Simulation summary

V_O + N near the interface of a-SiO2 on a-InGaZnO4, distance from interface 1 into the amorphous InGaZnO4: 0.8 Å | r²SCAN (remark: one site in one model; a lower structure may be missing; includes a wider rearrangement of the stack; an unsure charge correction; not checked against measurements) | passivation energy with respect to molecular N2 for EF at midgap of amorphous InGaZnO4 (exothermic < 0) -0.40 eV | reaction energy of passivation by NH3 with release of 3/2 H2, Fermi level at midgap of amorphous InGaZnO4 (negative = exothermic) 0.59 eV